With PET-OMat-S (machine-learned potential), we obtain for ordered Mg0.5Zn0.5SiN2 (space group Pc, No. 7) an alloy formation enthalpy from the Pna21 parent compounds MgSiN2 and ZnSiN2 of -4.769 meV atom⁻¹.